- WMoO6 in R3m: r²SCAN powder d_eff 32.2 pm/V, largest second-harmonic generation d coefficient for all-parallel polarisations 43.0 pm/V, Miller's rule coefficient Δ 0.445 pm/V